DFT results

| Compound | Theory | r(C···O) of the scissile bond in the transition structure [Å] | Transition-state imaginary-mode wavenumber with immobile slab atoms, sign dropped [cm^-1] | q_ads(TS), net Bader charge [e] | ZPE correction to the forward barrier [eV] |
|---|---|---|---|---|---|
| the reaction CHCCHO* → CHCCH* + O* on Cu(111) | rev-vdW-DF2 | 2.07 | 299 | -1.26 | -0.11 |